First-principles data

Pd7As2Se2 (space group C2/m) | r2SCAN meta-GGA | average volume of palladium atoms by Bader partitioning 17.2 Å3 | average volume of arsenic atoms by Bader partitioning 15.9 Å3 | average volume of selenium atoms by Bader partitioning 19.6 Å3
NaNpI4 (space group C2/m) | r2SCAN+rVV10 shifted to the HSE06 gap | computed E_onset − E_g 0.11 eV | direct absorption onset at α = 10 μm⁻¹ 2.71 eV | direct optical absorption coefficient α at λ = 589 nm 0.00 per μm | photovoltaic efficiency limit of a 0.5 μm film from direct optical transitions 8.0 %
RbNa2AuO2 (space group Pnnm) | r2SCAN shifted to the HSE06 gap | real part of the refractive index for E ∥ a at 589 nm 1.94 | refractive index for 589 nm light polarised parallel to the b-axis 2.00 | refractive index for 589 nm light polarised parallel to the c-axis 1.87
K2NaCrF6 (space group Fm-3m) | r2SCAN+U | bulk modulus K 52 GPa